Calculated properties

At the DD-PBE0 level, O_i defect in amorphous In-Ga-Zn oxide, cation ratio In:Ga:Zn = 2:1:2 (remark: a learned potential made the glass; not checked against measurements; it may sooner change its charge at most sites; a lower hop is often missed) shows a standard deviation over sites of the lowest single-hop barrier (charge 0, the O-O bond passes to another pair of O) of 0.19 eV.
According to DFT (LDA), polar orthorhombic ZrO2 with Sn substituting for 6.25% of the cations (coherently strained (001) film, 0% biaxial, disorder represented by one Zr30Sn2O64 quasirandom cell, single ferroelectric domain, 1-axis long, 3-axis parallel to the fluorite-referenced polarization) (remark: not checked against measurements) has a piezoelectric constant e33 of -1.98 C/m², a piezoelectric constant e31 of -1.63 C/m², a piezoelectric constant e32 of -1.84 C/m², a piezoelectric constant e15 of -0.24 C/m² and a piezoelectric constant e24 of 0.69 C/m².
According to DFT (r2SCAN), As on the Al site in wurtzite AlN (μ_tot(q = 0) = 0 μB, μ_tot(q = -1) = 1 μB) (remark: one charge is never the lowest (negative U); such values missed their lab check) has an emission width at 0 K (hole capture at charge -1) of 0.53 eV.
At the HSE06 on r²SCAN geometries level, an O atom (bonded to 1 In, 1 Ga and 2 Zn; to 1 In and 3 Zn without the defect; 2.79 Å from the defect) at interstitial H (charge +1; as a hydroxyl; nearest metals Ga at 2.3 Å, In at 2.7 Å, In at 2.7 Å, In at 2.9 Å and In at 2.9 Å) in a-InGaZnO (In:Ga:Zn = 3:1:2) (remark: such values missed their lab check; a learned potential made the glass; includes a lasting rearrangement of the glass; the sign means little, as η is near 1) shows a quadrupole coupling C_Q of ¹⁷O of -3.26 MHz.
At the DFT (r2SCAN) level, an O atom (bonded to 2 In and 1 Ga; 3.19 Å from the defect) at an O vacancy (charge +2; the missing O was bonded to 1 In and 2 Ga; nearest metals Ga at 2.1 Å, Ga at 2.2 Å, In at 2.3 Å, Ga at 3.2 Å and In at 3.5 Å) in amorphous indium-gallium oxide (2:1 In:Ga) (remark: such values missed their lab check; a learned potential made the glass) shows a quadrupole coupling C_Q of ¹⁷O of 4.46 MHz and a field-gradient asymmetry η of 0.69.
According to RPBE//r²SCAN+rVV10, the ligand transfer F* + HBr → Br* + HF, which hands Br to a top Ga atom (originally bonded to 5 F) on GaF3(01-12) at its fivefold site (2.01 nm² cell) (remark: not checked against measurements) has a reaction energy (from the separated reactants to the separated products) of 0.02 eV, a reaction energy (from the separated reactants to the adsorbed products, before desorption) of -0.66 eV and a desorption energy of the gaseous product of 0.67 eV.
According to rev-vdW-DF2, the band of the O-H stretch of hydrogen-bonded OH bonded to Si (2 modes per cell) at the reacting site before the step Hf-O-H* + AlMe3 → Hf-O-AlMe2* + CH4 (earlier: HfCl4 binds at O-H and loses Cl as HCl, then H2O replaces the grafted group's Cl with OH, releasing HCl (three times)) on OH-terminated α-cristobalite SiO2(101) with 4.9 single Si-OH groups per nm² (cell area 1.6 nm²) has a mean length of the stretching bonds of 0.995 Å.
According to r²SCAN+rVV10//rev-vdW-DF2, CH3CH2OH* → CH2CH2OH* + H* on Ir(111) precovered with 2.9 PF3/nm² (surface cell area 1.03 nm²) (remark: the same calculation in rev-vdW-DF2 missed its lab check on clean surfaces' barriers; any barrier to entering the layer is left out) has an energy of the transition state relative to the gas-phase reactant of -0.44 eV.